First-principles data

bare Ru(0001), surface Ru atom (bonded to 9 Ru, and to O of the adsorbate; level with the adsorbate-free surface's top heavy atom) beside intact adsorbed BuPO3H2, coverage 0.63 per nm² by r2SCAN+rVV10 -> length of the shortest ruthenium–ruthenium bond 2.60 Å, longest Ru–Ru bond length 2.73 Å, surface–adsorbate Ru–O bond length 2.14 Å
Mo_i in amorphous La<sub>2</sub>Si<sub>2</sub>O<sub>7</sub>, charge +2, Fermi level at mid-gap, mean over cells' lowest sites by PBEsol on r2SCAN geometries (remark: not checked against measurements; a learned potential made the glass) -> solution energy with bulk molybdenum as the reference state 2.10 eV, E<sub>sol</sub> (ref. free Mo atom) -5.01 eV
diamond (space group Fd-3m) doped with 3.12 at.% substitutional antimony on carbon sites (5.5×10²¹ atoms/cm³), periodic array of neutral dopants, at the undoped r2SCAN lattice, no spin-orbit coupling by r2SCAN (remark: the same calculation in HSE06 missed its lab check) -> calculated change in E<sub>g</sub> with doping (host-like valence edge to host-like conduction edge) -0.543 eV
α-alumina, Zr substituting for Al paired with Zr substituting for Al (Zr<sub>Al</sub>–Zr<sub>Al</sub>), charge 0 by r2SCAN (remark: such values missed their lab check; the ground state's spin is unsure) -> initial-state O 1s core-level shift (CLS) in binding energy vs. pristine bulk, mean over 3 atoms 1.7 Å from the defect centre -0.05 eV, initial-state O 1s core-level shift (CLS) in binding energy vs. pristine bulk, mean over 6 atoms 2.9 Å from the defect centre -0.09 eV, initial-state O 1s core-level shift (CLS) in binding energy vs. pristine bulk, mean over 2 atoms 4.6 Å from the defect centre 0.08 eV
non-crystalline In-Ga oxide of metal composition In:Ga = 1:1, Ga atom (bonded to 4 O; 2.80 Å from the defect) at an O vacancy (charge +2; the missing O was bonded to 1 In and 2 Ga; nearest metals In at 2.2 Å, Ga at 2.4 Å, Ga at 2.8 Å, In at 2.9 Å and In at 3.4 Å) by HSE06 on r2SCAN geometries (remark: such values missed their lab check; a learned potential made the glass; includes a lasting rearrangement of the glass) -> ⁷¹Ga quadrupolar coupling constant C_Q 20.3 MHz
CdTe (F-43m) with Br replacing 3.12% of the Te atoms (4.5×10²⁰ cm⁻³), periodic array of neutral dopants, at the undoped r2SCAN+rVV10 lattice, no spin-orbit coupling by HSE06 on r2SCAN geometries (remark: this method missed its lab check) -> calculated change in E<sub>g</sub> with doping (host-like valence edge to host-like conduction edge) -0.086 eV
amorphous In-Ga-Zn oxide (In:Ga:Zn = 5:1:3), O atom (of a hydroxyl; neighbours Zn at 2.10 Å (which has 5 O), In at 2.16 Å (6 O), In at 2.23 Å (5 O); H at 0.977 Å; 0.98 Å from the defect) at interstitial H (charge +1; as a hydroxyl; nearest metals Zn at 2.4 Å, Zn at 2.5 Å, Zn at 2.5 Å, In at 2.6 Å and In at 2.7 Å) by r2SCAN ΔSCF (remark: a learned potential made the glass; the structure isn't a minimum in HSE06; includes a lasting rearrangement of the glass; without the cell's charged background, about 0.2 eV higher per unit of positive charge) -> oxygen 1s core-level binding energy minus its mean value in the film without defects 1.64 eV
an extra Sn atom in hydrogenated amorphous silicon carbonitride (SiCN:H) with 21% H, mean over cells' lowest sites by r2SCAN (remark: not checked against measurements; the glass is a bond-switching model; the guest binds to a flaw of the glass in some cells; charge or spin leaves the guest in some cells; a charge between them is left out, as it didn't stay on the guest; inside a band) -> (4+/2+) defect level above the top of the valence band -0.17 eV
bare NiO(100), reaction NiCl2(py)* + 2 H* (on O) → Ni vacancy holding 2 H + NiCl2(py)(g) (py = pyridine) at a top Ni atom (originally bonded to 5 O), 1.38 nm² cell by rev-vdW-DF2//r2SCAN+rVV10 (remark: not checked against measurements) -> etch product desorption energy 2.63 eV
reaction Ni(Me-amd)2(g) → Ni(s) + 7/2 C(s) + 2 N2(g) + 9/2 CH4(g), Me-amd: N,N'-dimethylacetamidinate by r2SCAN+rVV10//rev-vdW-DF2 (remark: this method missed its lab check, putting depositions too far uphill) -> reaction energy without zero-point or thermal corrections -3.66 eV, free energy change of the reaction at 200 °C, 1 bar of each gas -7.45 eV, free energy change of the reaction at 300 °C, 1 bar of each gas -8.15 eV, free energy change of the reaction at 400 °C, 1 bar of each gas -8.83 eV
4H-silicon carbide, B substituting for Si paired with Cl substituting for C (B<sub>Si</sub>–Cl<sub>C</sub>), 4H polytype, charge -1, spin 1/2, on the hexagonal site of C and the quasi-cubic site of Si, about C1 symmetry, nucleus: Si with 3 C at 1.83 to 1.84 Å and 1 Cl at 2.44 Å, with the most spin by r2SCAN on HSE06 geometries (remark: the isotropic part lacks core polarization) -> ²⁹Si isotropic hyperfine coupling constant -124 MHz, ²⁹Si anisotropic hyperfine parameter b (with A∥ = a + 2b) -40.5 MHz
beta-Ga2O3 (C2/m), Mg on Ga's site next to Sn on Ga's site, charge +1, spin 1/2, on the Ga site with 6 O at a mean 2.00 Å and the Ga site with 6 O at a mean 2.00 Å, about C1 symmetry, nucleus: O with 2 Ga at 1.92 to 2.09 Å and 1 Mg at 2.12 Å, with the most spin by HSE06 -> smallest-magnitude principal value of the ¹⁷O hyperfine tensor 75.2 MHz, intermediate-magnitude principal value of the ¹⁷O hyperfine tensor 77.7 MHz, principal component of A(¹⁷O) with the largest absolute value -311 MHz, core-polarisation term of the isotropic ¹⁷O HFCC 110 MHz
zinc-blende gallium arsenide (F-43m, #216), Zn substituting for Ga paired with an As vacancy defect (Zn<sub>Ga</sub>–Vac<sub>As</sub>), charge +1, spin 1/2, about Cs symmetry, nucleus: As with 4 Ga at 2.45 to 2.47 Å, 2.46 Å from the atom with the most spin, mean of 2 alike by r2SCAN on HSE06 geometries (remark: this charge is never the stable one) -> ⁷⁵As NQCC 28.9 MHz, spin density integrated over the atom's Voronoi cell 0.038 electrons
TiO<sub>2</sub>:Sb (anatase, 4 Sb in place of Ti plus 1 vacant Ti site per 16 f.u.), lowest arrangement found, stress-free, space group P1, the ideal anatase cell's axes a ≤ b by PBEsol on r2SCAN+rVV10 geometries (remark: not checked against measurements) -> average a-axis dynamical effective charge of titanium 5.61 e, average Born effective charge of Ti along the b axis 5.78 e, mean cc component of the Born effective charge tensor of Ti 5.27 e, average a-axis dynamical effective charge of antimony 5.95 e, average Born effective charge of Sb along the b axis 5.40 e, mean cc component of the Born effective charge tensor of Sb 5.07 e
polar orthorhombic (Pca21) HfO<sub>2</sub> with In on 6.25% of the cation sites and compensating vacancies on 1.56% of the O sites, (001) film at -2% biaxial strain, one quasi-random Hf30In2O63 cell, uniform polarization reversal through the tetragonal structure by r2SCAN+rVV10 (remark: not checked against measurements) -> activation barrier for ferroelectric switching 64.3 meV per formula unit, energy of the switched state relative to the initial state, with the dopant sites unchanged -3.8 meV per formula unit, half the switched polarization along c 55.7 μC/cm2
amorphous InGaZnO4 with 6.9 OH per nm², band of the Si-H stretch of SiH3 bonded to O (the highest in wavenumber of 3 such; one mode per cell) at the reacting site before the step O-SiH3* + H2O → O-SiH2(OH)* + H2 (earlier: SiH3(NiPr2) binds at O-H and loses NiPr2 as HNiPr2), 1.2 nm² cell by r2SCAN+rVV10 (remark: such values missed their lab check in r2SCAN+rVV10; one small patch, and a learned potential made the glass) -> harmonic normal-mode frequency 2231 1/cm, 0→1 transition wavenumber (Morse oscillator estimate) 2153 1/cm, harmonic frequency of the deuterated isotopologue (D replacing H) 1606 1/cm